First-principles data

Within r²SCAN, monoclinic AgZnAsS3 [Cc, monoclinic] (temp. 300 K) is found to have a single-grain lattice thermal conductivity κ_l (a axis, 100 nm grain) of 0.63 W m⁻¹ K⁻¹, a phonon thermal conductivity in the b direction inside one 100 nm grain of 0.47 W m⁻¹ K⁻¹ and a c-axis lattice thermal conductivity of a single 100 nm grain of 0.52 W m⁻¹ K⁻¹.